Calculated properties

HSE06 predicts that the (Nb_Zr + V_O) complex in monoclinic ZrO2 (charge -2, spin 1/2, on the O site with 4 Zr at a mean 2.21 Å, about C1 symmetry, nucleus: Zr with 6 O at 2.02 to 2.35 Å, 3.13 Å from the atom with the most spin) (remark: hardly checked against measurements for such a metal; the isotropic part lacks core polarization) has an anisotropic component (A∥ − A_iso)/2 of the ⁹¹Zr hyperfine tensor of -1.02 MHz.